Calculated properties

We ran r2SCAN+rVV10 on theta-CuAl2 (I4/mcm) and found that its work of adhesion to MgO(001) by r2SCAN+rVV10 is 1.12 J/m², its energy of the interface with MgO(001) by r2SCAN+rVV10 is 1.67 J/m² and its wetting ratio with MgO(001) by r2SCAN+rVV10 is 0.37. When VGe2 on Si(001) is calculated with r2SCAN with HSE06 band edges, the electron barrier is 0.505 eV and the hole barrier is 0.614 eV. When Pm-3m KNiF3(100) on Fd-3m Si(110), fit 3 is calculated with r2SCAN+rVV10 with HSE06 band edges, the valence offset (film less substrate) is -2.41 eV and the conduction offset (film less substrate) is 2.72 eV. When MgZn2S3 (Cmc21) is calculated with an estimate of the branch point (r2SCAN+rVV10), the height of the branch point above the valence-band top is 1.83 eV.